First-principles data

- rhombohedral Ga<sub>2</sub>InBAs<sub>4</sub> (R3m, No. 160), Zn substituting for In, 1 in 4: hybrid DFT (HSE06) ΔE<sub>sub</sub> -0.16 eV
- Nb3WMn8 (P3m1), Cu substituting for Mn (site 2 of 4), 1 in 24: WC (remark: doubtful: it includes the strain energy of another functional's geometry) ΔE<sub>sub</sub> 0.60 eV
- Hg3Zn2Se5 (Cm), Ag substituting for Hg (site 2 of 3), 1 in 9: DFT-PBEsol ΔE<sub>sub</sub> 0.62 eV
- tetragonal La-Rh-Pd-Ga compound LaRhPdGa<sub>2</sub> (I-4m2, No. 119), Ge substituting for Ga, 1 in 10: r2SCAN+SOC (remark: doubtful: it includes the strain energy of another functional's geometry) ΔE<sub>sub</sub> -0.11 eV
- orthorhombic Al<sub>4</sub>Ga<sub>2</sub>AsSb<sub>5</sub> (Pmm2, No. 25), Ge substituting for Ga, 1 in 8: LAK (remark: doubtful: it includes the strain energy of another functional's geometry) ΔE<sub>sub</sub> 1.37 eV
- orthorhombic PtSi (Pnma), W substituting for Pt, 1 in 16: DFT-PBEsol ΔE<sub>sub</sub> 1.32 eV
- orthorhombic Ge<sub>5</sub>Si<sub>4</sub>C (Imm2, No. 44), Al substituting for Si (site 1 of 4), 1 in 20: DFT (r2SCAN) ΔE<sub>sub</sub> -0.35 eV
- orthorhombic Ti-Ta-Nb-Ru compound Ti<sub>3</sub>Ta<sub>2</sub>NbRu<sub>6</sub> (Fmm2, No. 42), vanadium substituting for Ti (site 3 of 3), 1 in 6: r2SCAN+D3(BJ) ΔE<sub>sub</sub> 1.09 eV
- La2NiCuGe4 (C2), Si substituting for Ge (site 2 of 4), 1 in 16: DFT-PBEsol ΔE<sub>sub</sub> 0.03 eV
- monoclinic ordered AgAlS<sub>0.5</sub>Se<sub>1.5</sub> (C2, No. 5), I substituting for S, 1 in 4: PET-OMat-S (machine-learned potential) ΔE<sub>sub</sub> 1.41 eV
- tetragonal Mg-Rh-Zn-In compound MgRh<sub>4</sub>Zn<sub>2</sub>In (P4/mmm, No. 123), Cd substituting for Mg, 1 in 4: DFT (r2SCAN) (remark: doubtful) ΔE<sub>sub</sub> 0.94 eV
- CuCd6InO8 (P-42m), Ga substituting for Cd (site 3 of 3), 1 in 12: N12 (remark: doubtful: it includes the strain energy of another functional's geometry) ΔE<sub>sub</sub> -2.50 eV
- trigonal titanium tin tantalum selenide (TiSnTaSe<sub>6</sub>) (P3m1, No. 156), P substituting for Se (site 6 of 6), 1 in 24: r2SCAN+D3(BJ) (remark: doubtful) ΔE<sub>sub</sub> 0.89 eV
- cubic Nb-Pt-Ag compound Nb<sub>6</sub>PtAg (Pm-3, No. 200), Li substituting for Ag, 1 in 4: DFT (LDA) (remark: doubtful: it includes the strain energy of another functional's geometry) ΔE<sub>sub</sub> 0.53 eV
- tetragonal magnesium rhodium gallium boride (Mg<sub>2</sub>Rh<sub>5</sub>GaB<sub>2</sub>) (P4/mbm, No. 127), C substituting for B, 1 in 8: PET-MAD-S 1.6 (machine-learned potential) ΔE<sub>sub</sub> 1.96 eV
- M-type lutetium tantalate (C2/c, No. 15), Bi substituting for Lu, 1 in 4: DFT-PBEsol ΔE<sub>sub</sub> 6.35 eV
- orthorhombic Nb-Sn compound NbSn<sub>5</sub> (Pmma, No. 51), Ti substituting for Nb, 1 in 4: BLYP (remark: doubtful: it includes the strain energy of another functional's geometry) ΔE<sub>sub</sub> -0.55 eV
- monoclinic sodium neptunium oxide (Na<sub>5</sub>NpO<sub>6</sub>) (C2/m, No. 12), N substituting for O (site 1 of 2), 1 in 18: hybrid DFT (HSE06) (remark: doubtful: it includes the strain energy of another functional's geometry) ΔE<sub>sub</sub> 5.42 eV
- Ta2Nb4As3P3 (Cm), Mo substituting for Nb (site 1 of 4), 1 in 12: DFT-PBEsol ΔE<sub>sub</sub> 0.80 eV
- tetragonal Mg-Pd-In compound Mg<sub>2</sub>Pd<sub>9</sub>In (P4/mmm, No. 123), Ag substituting for In, 1 in 4: rMS-RPBEl (remark: doubtful: it includes the strain energy of another functional's geometry) ΔE<sub>sub</sub> 1.69 eV
- rhombohedral Sb<sub>2</sub>Se<sub>2</sub>Te (R-3m, No. 166), Pd substituting for Sb, 1 in 14: DFT (r2SCAN) (remark: doubtful: it includes the strain energy of another functional's geometry) ΔE<sub>sub</sub> 0.42 eV
- Ca6Ge2O (P21/c), S substituting for O, 1 in 4: DFT (r2SCAN) ΔE<sub>sub</sub> 2.27 eV
- tetragonal strontium lanthanum nickel oxide (SrLaNiO<sub>4</sub>) (I4mm, No. 107), Sn substituting for Ni, 1 in 5: r2SCAN+rVV10 ΔE<sub>sub</sub> -1.72 eV
- ScVCr2O6 (R3), Zn substituting for Cr (site 1 of 2), 1 in 8: DFT-PBEsol (remark: doubtful) ΔE<sub>sub</sub> 0.92 eV